First-principles data

Experimentally, Cu0.8Au0.2 (alloy) has a mean surface energy of 1.16 J/m² (1123 K). With r²SCAN, we obtain for the (010) face of AuCu₄ (space group Immm) (3.5 Å thick film) a specific surface energy of 1.55 J/m².
With EAM (force field), we obtain for the (112̄0) face of CoCu₂Al₄ (space group R3̄m) (6.9 Å thick film) a specific surface energy of 1.40 J/m².
Experiment gives Ag (Fm-3m) a mean surface energy of 1.1 J/m² (solid-vapour, at the melting point). With HSE06, we obtain for the (101̄1) face of 4H hexagonal Ag (4.2 Å thick film) (remark: doubtful: it includes the strain energy of another functional's geometry) a specific surface energy of 0.81 J/m².
With rVV10, we obtain for the (100) surface of TiV5 (space group Cmmm) (8.6 Å film) (remark: doubtful: it includes the strain energy of another functional's geometry) a specific surface energy of 2.49 J/m².
With HISS, we obtain for the (001) face of FeNb₂O₆ (space group C2/m) (17.9 Å thick film) (remark: doubtful: it includes the strain energy of another functional's geometry) a specific surface energy of 1.13 J/m².
Calculations on the (001) face of HfFe₄Ge₆ (space group I4̄2m) (8.6 Å thick film) with LDA (remark: doubtful: it includes the strain energy of another functional's geometry) yield a specific surface energy of 2.38 J/m².
With HSE06, we obtain for the (112̄0) face of PtPd₅ (space group P6̄m2) (4.1 Å thick film) (remark: doubtful: it includes the strain energy of another functional's geometry) a specific surface energy of 1.64 J/m².
Calculations on the (001) surface of Cr2ZrS4 (space group C2/m) (5.4 Å film) with PET-OMat-S (machine-learned potential) yield a specific surface energy of 0.20 J/m².
With vdW-DF-cx, we obtain for the (001) face of SrPdIn (space group Pnma) (12.7 Å thick film) (remark: doubtful: it includes the strain energy of another functional's geometry) a specific surface energy of 1.13 J/m².
With r²SCAN, we obtain for the (110) face of Mo₄Cr₅ (space group I4/mmm) (12.6 Å thick film) a specific surface energy of 2.90 J/m².
Calculations on the (100) face of YbAu₂Si₂ (space group I4/mmm) (6.4 Å thick film) with PBEsol yield a specific surface energy of 1.21 J/m².
Calculations on the (110) face of TiRuFeAl (space group F4̄3m) (4.2 Å thick film) with BEEF-vdW (remark: doubtful: it includes the strain energy of another functional's geometry) yield a specific surface energy of 2.29 J/m².
Calculations on the (110) surface of V2Pt3 (space group I4/mmm) (5.7 Å film) with HSEsol (remark: doubtful: it includes the strain energy of another functional's geometry) yield a specific surface energy of 3.00 J/m².
With HSE06, we obtain for the (101) surface of Ti5PdSb2 (space group I4/mcm) (11.5 Å film) (remark: doubtful: it includes the strain energy of another functional's geometry) a specific surface energy of 1.57 J/m².
Calculations on the (100) face of TiIn₃ (space group I4/mmm) (4.2 Å thick film) with r²SCAN+SOC yield a specific surface energy of 1.04 J/m².
With PBEsol, we obtain for the (110) face of chalcopyrite BeGeAs₂ (3.8 Å thick film) a specific surface energy of 0.76 J/m².
With r²SCAN, we obtain for the (100) face of Tl₃In₂I₅ (space group C2/m) (14.0 Å thick film) (remark: doubtful: the cells may differ in a second way, such as a distortion that only some of them made, so their differences needn't come from the stated change) a specific surface energy of 0.12 J/m².
Calculations on the (112̄0) face of CsYCdBr₆ (space group P312) (14.3 Å thick film) with optB88-vdW (remark: doubtful: it includes the strain energy of another functional's geometry) yield a specific surface energy of 0.24 J/m².
Calculations on the (112̄0) face of CoNiCu₂ (space group R3m) (3.7 Å thick film) with EAM (force field) yield a specific surface energy of 1.97 J/m².
Calculations on the (110) face of ZrRuFeSn (space group F4̄3m) (6.7 Å thick film) with r²SCAN+rVV10 (remark: doubtful: it includes the strain energy of another functional's geometry) yield a specific surface energy of 1.98 J/m².
With r²SCAN+SOC, we obtain for the (001) surface of Ca2BiF (space group P21/c) (3.4 Å film) (remark: doubtful: it includes the strain energy of another functional's geometry) a specific surface energy of 0.48 J/m².
Calculations on the (100) face of SnGeO₄ (space group I4₁md) (9.8 Å thick film) with rigid-ion Morse (force field) yield a specific surface energy of 1.77 J/m².
Calculations on the (100) surface of IrNi4 (space group I4/m) (8.4 Å film) with PET-OMat-S (machine-learned potential) yield a specific surface energy of 2.61 J/m².
With PBEsol, we obtain for the (010) face of V₄Ni₂P₃ (space group Amm2) (5.2 Å thick film) a specific surface energy of 2.43 J/m².